Computed values

With ωB97M-V/SMD//B3LYP-D4, we obtain for the second intermediate in the aqueous cleavage of the Si-Si bond of SiH2(OH)-SiH3 (a cluster model of silicon) by OH⁻ with N(CH3)4⁺ (3 further explicit waters, etchant at 1 mol/L, its parts already together, associative path; at this point: with the bond broken and a new group on the center) an IAO charge on the central Si atom of 1.36 e and an IAO charge on the leaving Si of -0.27 e. With ωB97M-V/SMD//B3LYP-D4, we obtain for the second intermediate (Int2) in aqueous OH⁻ cleavage of the Si-Si bond in the Si(OH)<sub>3</sub>-SiF<sub>3</sub> silicon cluster model (3 further explicit waters, etchant at 1 mol/L, associative path; at this point: with the bond broken and a new group on the center) an IAO charge on the central Si atom of 1.94 e and an IAO charge on the leaving Si of 0.97 e.